According to r2SCAN, Sn2Si5C (space group #111) (remark: doubtful: the cell and its end members may not have kept one structure) has a ΔE_mix vs. P-43m Sn3Si5 and P-43m Si5C3 of 260.4 meV/atom.